gaseous cyclo[C(C(CH3)2)CHCHC(CH2)CHCH], 10 Pa in 100 Pa of N2
functional: unimolecular rate theory on ωB97M-V//PBE0-D3(BJ)
remark: this method missed its lab check on main-group rates; faster routes may be missing
log10 of an upper bound on the total one-step unimolecular decomposition rate in s⁻¹ (100 °C): -21.8
log10 of an upper bound on the total one-step unimolecular decomposition rate in s⁻¹ (200 °C): -13.6
log10 of an upper bound on the total one-step unimolecular decomposition rate in s⁻¹ (300 °C): -8.2
log10 of an upper bound on the total one-step unimolecular decomposition rate in s⁻¹ (400 °C): -4.4
temperature at which an upper bound on the total one-step unimolecular decomposition rate reaches 0.01 s⁻¹: 485 °C

gaseous SiClF3, p = 10 Pa, p(N2) = 100 Pa
functional: unimolecular rate theory on ωB97M-V//PBE0-D3(BJ)
remark: this method missed its lab check on main-group rates
log10 of an upper bound on the total one-step unimolecular decomposition rate in s⁻¹ (100 °C): -52.6
log10 of an upper bound on the total one-step unimolecular decomposition rate in s⁻¹ (200 °C): -38.1
log10 of an upper bound on the total one-step unimolecular decomposition rate in s⁻¹ (300 °C): -28.8
log10 of an upper bound on the total one-step unimolecular decomposition rate in s⁻¹ (400 °C): -22.4

gaseous O3, p = 10 Pa, p(N2) = 100 Pa
functional: unimolecular rate theory on ωB97M-V//PBE0-D3(BJ)
remark: this method missed its lab check on main-group rates; unsure, as CCSD(T) disagrees; spin-contaminated
log10 of an upper bound on the total one-step unimolecular decomposition rate in s⁻¹ (100 °C): -1.4
log10 of an upper bound on the total one-step unimolecular decomposition rate in s⁻¹ (200 °C): 0.5
log10 of an upper bound on the total one-step unimolecular decomposition rate in s⁻¹ (300 °C): 1.8
log10 of an upper bound on the total one-step unimolecular decomposition rate in s⁻¹ (400 °C): 2.7
temperature at which an upper bound on the total one-step unimolecular decomposition rate reaches 0.01 s⁻¹: 80 °C

gaseous WOBr3, p = 10 Pa, p(N2) = 100 Pa
functional: unimolecular rate theory on ωB97M-V//PBE0-D3(BJ)
remark: this method missed its lab check on main-group rates; a ground state's spin is unsure
log10 of an upper bound on the total one-step unimolecular decomposition rate in s⁻¹ (100 °C): -23.9
log10 of an upper bound on the total one-step unimolecular decomposition rate in s⁻¹ (200 °C): -15.8
log10 of an upper bound on the total one-step unimolecular decomposition rate in s⁻¹ (300 °C): -10.6
log10 of an upper bound on the total one-step unimolecular decomposition rate in s⁻¹ (400 °C): -7.2
temperature at which an upper bound on the total one-step unimolecular decomposition rate reaches 0.01 s⁻¹: 650 °C

gaseous Mo(PF3)6, p = 10 Pa, p(N2) = 100 Pa
functional: unimolecular rate theory on PBE0-D3(BJ)
remark: the same calculation in ωB97M-V missed its lab check on main-group rates
log10 of an upper bound on the total one-step unimolecular decomposition rate in s⁻¹ (100 °C): -5.6
log10 of an upper bound on the total one-step unimolecular decomposition rate in s⁻¹ (200 °C): 0.1
log10 of an upper bound on the total one-step unimolecular decomposition rate in s⁻¹ (300 °C): 3.7
log10 of an upper bound on the total one-step unimolecular decomposition rate in s⁻¹ (400 °C): 6.2
temperature at which an upper bound on the total one-step unimolecular decomposition rate reaches 0.01 s⁻¹: 160 °C

gaseous ZnI2, p = 10 Pa, p(N2) = 100 Pa
functional: unimolecular rate theory on ωB97M(2)//PBE0-D3(BJ)
remark: the same calculation in ωB97M-V missed its lab check on main-group rates
log10 of an upper bound on the total one-step unimolecular decomposition rate in s⁻¹ (100 °C): -32.0
log10 of an upper bound on the total one-step unimolecular decomposition rate in s⁻¹ (200 °C): -23.1
log10 of an upper bound on the total one-step unimolecular decomposition rate in s⁻¹ (300 °C): -17.3
log10 of an upper bound on the total one-step unimolecular decomposition rate in s⁻¹ (400 °C): -13.2

gaseous CFCOH, 10 Pa in 100 Pa of N2
functional: unimolecular rate theory on PBE0-D3(BJ)
remark: the same calculation in ωB97M-V missed its lab check on main-group rates; faster routes may be missing
log10 of an upper bound on the total one-step unimolecular decomposition rate in s⁻¹ (100 °C): -22.1
log10 of an upper bound on the total one-step unimolecular decomposition rate in s⁻¹ (200 °C): -14.7
log10 of an upper bound on the total one-step unimolecular decomposition rate in s⁻¹ (300 °C): -10.1
log10 of an upper bound on the total one-step unimolecular decomposition rate in s⁻¹ (400 °C): -6.8
temperature at which an upper bound on the total one-step unimolecular decomposition rate reaches 0.01 s⁻¹: 645 °C

gaseous SiCl3F, 10 Pa in 100 Pa of N2
functional: unimolecular rate theory on CCSD(T)//PBE0-D3(BJ)
remark: the same calculation in ωB97M-V missed its lab check on main-group rates
log10 of an upper bound on the total one-step unimolecular decomposition rate in s⁻¹ (100 °C): -47.7
log10 of an upper bound on the total one-step unimolecular decomposition rate in s⁻¹ (200 °C): -34.3
log10 of an upper bound on the total one-step unimolecular decomposition rate in s⁻¹ (300 °C): -25.7
log10 of an upper bound on the total one-step unimolecular decomposition rate in s⁻¹ (400 °C): -19.7

gaseous MoO2F, p = 10 Pa, p(N2) = 100 Pa
functional: unimolecular rate theory on ωB97M(2)//PBE0-D3(BJ)
remark: the same calculation in ωB97M-V missed its lab check on main-group rates
log10 of an upper bound on the total one-step unimolecular decomposition rate in s⁻¹ (100 °C): -65.5
log10 of an upper bound on the total one-step unimolecular decomposition rate in s⁻¹ (200 °C): -48.9
log10 of an upper bound on the total one-step unimolecular decomposition rate in s⁻¹ (300 °C): -38.1
log10 of an upper bound on the total one-step unimolecular decomposition rate in s⁻¹ (400 °C): -30.6

gaseous Ru(CO)5, 10 Pa in 100 Pa of N2
functional: unimolecular rate theory on CCSD(T)//PBE0-D3(BJ)
remark: the same calculation in ωB97M-V missed its lab check on main-group rates
log10 of an upper bound on the total one-step unimolecular decomposition rate in s⁻¹ (100 °C): 0.9
log10 of an upper bound on the total one-step unimolecular decomposition rate in s⁻¹ (200 °C): 3.7
log10 of an upper bound on the total one-step unimolecular decomposition rate in s⁻¹ (300 °C): 5.1
log10 of an upper bound on the total one-step unimolecular decomposition rate in s⁻¹ (400 °C): 5.8
temperature at which an upper bound on the total one-step unimolecular decomposition rate reaches 0.01 s⁻¹: 45 °C

gaseous CHCCHCO, p = 10 Pa, p(N2) = 100 Pa
functional: unimolecular rate theory on ωB97M(2)//PBE0-D3(BJ)
remark: the same calculation in ωB97M-V missed its lab check on main-group rates; faster routes may be missing; the fastest channel needs a change of spin, so may be far slower
log10 of an upper bound on the total one-step unimolecular decomposition rate in s⁻¹ (100 °C): -15.4
log10 of an upper bound on the total one-step unimolecular decomposition rate in s⁻¹ (200 °C): -9.1
log10 of an upper bound on the total one-step unimolecular decomposition rate in s⁻¹ (300 °C): -5.2
log10 of an upper bound on the total one-step unimolecular decomposition rate in s⁻¹ (400 °C): -2.5
temperature at which an upper bound on the total one-step unimolecular decomposition rate reaches 0.01 s⁻¹: 425 °C

gaseous Co(CO)4, p = 10 Pa, p(N2) = 100 Pa
functional: unimolecular rate theory on ωB97M-V//PBE0-D3(BJ)
remark: this method missed its lab check on main-group rates; unsure, as CCSD(T) disagrees
log10 of an upper bound on the total one-step unimolecular decomposition rate in s⁻¹ (100 °C): 1.7
log10 of an upper bound on the total one-step unimolecular decomposition rate in s⁻¹ (200 °C): 3.9
log10 of an upper bound on the total one-step unimolecular decomposition rate in s⁻¹ (300 °C): 5.0
log10 of an upper bound on the total one-step unimolecular decomposition rate in s⁻¹ (400 °C): 5.7

gaseous Al(hfac)I2, 10 Pa in 100 Pa of N2, hfac: hexafluoroacetylacetonate
functional: unimolecular rate theory on CCSD(T)//PBE0-D3(BJ)
remark: the same calculation in ωB97M-V missed its lab check on main-group rates
log10 of an upper bound on the total one-step unimolecular decomposition rate in s⁻¹ (100 °C): -21.7
log10 of an upper bound on the total one-step unimolecular decomposition rate in s⁻¹ (200 °C): -13.6
log10 of an upper bound on the total one-step unimolecular decomposition rate in s⁻¹ (300 °C): -8.3
log10 of an upper bound on the total one-step unimolecular decomposition rate in s⁻¹ (400 °C): -4.5
temperature at which an upper bound on the total one-step unimolecular decomposition rate reaches 0.01 s⁻¹: 490 °C

gaseous PtO, p = 10 Pa, p(N2) = 100 Pa
functional: unimolecular rate theory on ωB97M-V//PBE0-D3(BJ)
remark: this method missed its lab check on main-group rates; spin-orbit coupling is treated only roughly; a ground state's spin is unsure
log10 of an upper bound on the total one-step unimolecular decomposition rate in s⁻¹ (100 °C): -38.0
log10 of an upper bound on the total one-step unimolecular decomposition rate in s⁻¹ (200 °C): -28.6
log10 of an upper bound on the total one-step unimolecular decomposition rate in s⁻¹ (300 °C): -22.4
log10 of an upper bound on the total one-step unimolecular decomposition rate in s⁻¹ (400 °C): -18.1

gaseous AlH2Cp, p = 10 Pa, p(N2) = 100 Pa
functional: unimolecular rate theory on ωB97M-V//PBE0-D3(BJ)
remark: this method missed its lab check on main-group rates
log10 of an upper bound on the total one-step unimolecular decomposition rate in s⁻¹ (100 °C): -17.9
log10 of an upper bound on the total one-step unimolecular decomposition rate in s⁻¹ (200 °C): -11.4
log10 of an upper bound on the total one-step unimolecular decomposition rate in s⁻¹ (300 °C): -7.1
log10 of an upper bound on the total one-step unimolecular decomposition rate in s⁻¹ (400 °C): -4.1
temperature at which an upper bound on the total one-step unimolecular decomposition rate reaches 0.01 s⁻¹: 495 °C

gaseous C2H4, p = 10 Pa, p(N2) = 100 Pa
functional: unimolecular rate theory on ωB97M(2)//PBE0-D3(BJ)
remark: the same calculation in ωB97M-V missed its lab check on main-group rates; faster routes may be missing
log10 of an upper bound on the total one-step unimolecular decomposition rate in s⁻¹ (100 °C): -49.3
log10 of an upper bound on the total one-step unimolecular decomposition rate in s⁻¹ (200 °C): -35.7
log10 of an upper bound on the total one-step unimolecular decomposition rate in s⁻¹ (300 °C): -27.0
log10 of an upper bound on the total one-step unimolecular decomposition rate in s⁻¹ (400 °C): -20.8

gaseous CH2NH, p = 10 Pa, p(N2) = 100 Pa
functional: unimolecular rate theory on r2SCAN-D4//PBE0-D3(BJ)
remark: the same calculation in ωB97M-V missed its lab check on main-group rates
log10 of an upper bound on the total one-step unimolecular decomposition rate in s⁻¹ (100 °C): -35.5
log10 of an upper bound on the total one-step unimolecular decomposition rate in s⁻¹ (200 °C): -25.4
log10 of an upper bound on the total one-step unimolecular decomposition rate in s⁻¹ (300 °C): -18.8
log10 of an upper bound on the total one-step unimolecular decomposition rate in s⁻¹ (400 °C): -14.2

gaseous CH3Br, p = 10 Pa, p(N2) = 100 Pa
functional: unimolecular rate theory on ωB97M(2)//PBE0-D3(BJ)
remark: the same calculation in ωB97M-V missed its lab check on main-group rates
log10 of an upper bound on the total one-step unimolecular decomposition rate in s⁻¹ (100 °C): -28.1
log10 of an upper bound on the total one-step unimolecular decomposition rate in s⁻¹ (200 °C): -19.7
log10 of an upper bound on the total one-step unimolecular decomposition rate in s⁻¹ (300 °C): -14.2
log10 of an upper bound on the total one-step unimolecular decomposition rate in s⁻¹ (400 °C): -10.3

gaseous cyclo[C(CCH)CHCHCHCHCH], p = 10 Pa, p(N2) = 100 Pa
functional: unimolecular rate theory on ωB97M-V//PBE0-D3(BJ)
remark: this method missed its lab check on main-group rates; faster routes may be missing
log10 of an upper bound on the total one-step unimolecular decomposition rate in s⁻¹ (100 °C): -49.2
log10 of an upper bound on the total one-step unimolecular decomposition rate in s⁻¹ (200 °C): -35.1
log10 of an upper bound on the total one-step unimolecular decomposition rate in s⁻¹ (300 °C): -25.9
log10 of an upper bound on the total one-step unimolecular decomposition rate in s⁻¹ (400 °C): -19.4

gaseous CH3N(CH3)CH2C(CH3)O, p = 10 Pa, p(N2) = 100 Pa
functional: unimolecular rate theory on CCSD(T)//PBE0-D3(BJ)
remark: the same calculation in ωB97M-V missed its lab check on main-group rates; faster routes may be missing
log10 of an upper bound on the total one-step unimolecular decomposition rate in s⁻¹ (100 °C): -22.3
log10 of an upper bound on the total one-step unimolecular decomposition rate in s⁻¹ (200 °C): -13.3
log10 of an upper bound on the total one-step unimolecular decomposition rate in s⁻¹ (300 °C): -7.4
log10 of an upper bound on the total one-step unimolecular decomposition rate in s⁻¹ (400 °C): -3.3
temperature at which an upper bound on the total one-step unimolecular decomposition rate reaches 0.01 s⁻¹: 440 °C

gaseous SiF3CH3, 10 Pa in 100 Pa of N2
functional: unimolecular rate theory on ωB97M(2)//PBE0-D3(BJ)
remark: the same calculation in ωB97M-V missed its lab check on main-group rates
log10 of an upper bound on the total one-step unimolecular decomposition rate in s⁻¹ (100 °C): -41.7
log10 of an upper bound on the total one-step unimolecular decomposition rate in s⁻¹ (200 °C): -29.0
log10 of an upper bound on the total one-step unimolecular decomposition rate in s⁻¹ (300 °C): -20.7
log10 of an upper bound on the total one-step unimolecular decomposition rate in s⁻¹ (400 °C): -14.9

gaseous NbF5, p = 10 Pa, p(N2) = 100 Pa
functional: unimolecular rate theory on CCSD(T)//PBE0-D3(BJ)
remark: the same calculation in ωB97M-V missed its lab check on main-group rates; faster routes may be missing
log10 of an upper bound on the total one-step unimolecular decomposition rate in s⁻¹ (100 °C): -55.3
log10 of an upper bound on the total one-step unimolecular decomposition rate in s⁻¹ (200 °C): -38.6
log10 of an upper bound on the total one-step unimolecular decomposition rate in s⁻¹ (300 °C): -28.7
log10 of an upper bound on the total one-step unimolecular decomposition rate in s⁻¹ (400 °C): -21.8

gaseous AlI, p = 10 Pa, p(N2) = 100 Pa
functional: unimolecular rate theory on r2SCAN-D4//PBE0-D3(BJ)
remark: the same calculation in ωB97M-V missed its lab check on main-group rates
log10 of an upper bound on the total one-step unimolecular decomposition rate in s⁻¹ (100 °C): -41.9
log10 of an upper bound on the total one-step unimolecular decomposition rate in s⁻¹ (200 °C): -31.6
log10 of an upper bound on the total one-step unimolecular decomposition rate in s⁻¹ (300 °C): -24.9
log10 of an upper bound on the total one-step unimolecular decomposition rate in s⁻¹ (400 °C): -20.2

gaseous Al(EtCp)I2, p = 10 Pa, p(N2) = 100 Pa
functional: unimolecular rate theory on PBE0-D3(BJ)
remark: the same calculation in ωB97M-V missed its lab check on main-group rates; faster routes may be missing
log10 of an upper bound on the total one-step unimolecular decomposition rate in s⁻¹ (100 °C): -12.8
log10 of an upper bound on the total one-step unimolecular decomposition rate in s⁻¹ (200 °C): -7.3
log10 of an upper bound on the total one-step unimolecular decomposition rate in s⁻¹ (300 °C): -3.7
log10 of an upper bound on the total one-step unimolecular decomposition rate in s⁻¹ (400 °C): -1.2
temperature at which an upper bound on the total one-step unimolecular decomposition rate reaches 0.01 s⁻¹: 365 °C